DFT results

r²SCAN+rVV10 gives trisilylamine adsorbed on bare W(110) (coverage 0.88 per nm², intact) (remark: partly dissociated, with a bond stretched by over 18%; at best metastable, as a reacted form is lower in r2SCAN+rVV10) a min. d(Si–W), adsorbate Si to surface W of 2.52 Å, a min. d(N–W), adsorbate N to surface W of 2.26 Å, a min. d(H–W), adsorbate H to surface W of 1.82 Å, a largest-magnitude change in Si-H bond length on adsorption (signed) of 0.285 Å and a largest-magnitude change in Si-N bond length on adsorption (signed) of 0.094 Å.